Mg3Zn3S2Te4 (P1) by GGA-PBEsol -> formation energy from the elements -0.72 eV per atom
K2Zn2PAs (#187) by PET-OMat-S (machine-learned potential) -> formation energy from the elements -0.46 eV per atom